HSE06-D3(BJ)//r²SCAN+rVV10 gives the etch reaction YF3(s) + 2 HCOOH(g) → YF(HCOO)2(g) + 2 HF(g) of solid YF3 (Pnma) (remark: only r2SCAN+rVV10 has a lab check's verdict) a net reaction energy per atom removed of 3.89 eV.